Simulation summary

freestanding (101)-oriented Hf0.5Zr0.5O2 thin film 4 cation layers thick, cut from the ferroelectric orthorhombic Pca2_1 phase, polarization along c, alternating Hf and Zr planes, 1×2 supercell, 1 O²⁻ moved from the negative to the positive surface per 74 Å² cell by HSE06 on r2SCAN+rVV10 geometries (remark: not checked against measurements; it may have no barrier to the lower form; only metastable; the k-mesh can miss a band edge) → ionization potential (IP) on the positive-polarization side 6.98 eV, ionisation energy I of the surface with negative bound charge 6.78 eV, EA of the positively polarized surface 2.25 eV, Eea (negatively polarised face) 2.05 eV, calculated VBM–CBM gap (counting any surface states) 4.7 eV
a free-standing (210) film of 3 cation layers cut from antipolar orthorhombic (Pbca) ZrO2, indexed on a 10.1 × 5.3 × 5.1 Å cell, bare by HSE06 on r2SCAN+rVV10 geometries (remark: this method missed its lab check; it may have no barrier to the lower form; only metastable; the k-mesh can miss a band edge) → bulk-referenced IP of the surface with the higher vacuum energy 6.96 eV, ionization energy from the bulk VBM at the surface with the lower vacuum level 6.69 eV
free-standing HfO2 slab (parent phase: cubic Fm-3m, orientation: (111), cation layers: 5), at +3% biaxial strain, bare, held to its symmetry by r2SCAN+rVV10 (remark: not checked against measurements; keeps its phase only while its symmetry is held; the k-mesh can miss a band edge) → mean ionization potential (IP) of the top and bottom surfaces 6.92 eV, electron affinity referenced to the mean vacuum level of the two surfaces 2.51 eV, calculated VBM–CBM gap (counting any surface states) 4.4 eV